Simulation summary

With DFT (r2SCAN), we obtain for Au4AsP5 in Cm a mean distance from P to its 3 nearest neighbours of 2.274 Å and a mean distance from As to its 3 nearest neighbours of 2.373 Å.
Calculations on H$_{16}$As$_3$PF$_4$ in Cm with PBE+D3(BJ) yield a mean distance from P to its 3 nearest neighbours of 1.422 Å and a mean distance from As to its 3 nearest neighbours of 1.519 Å.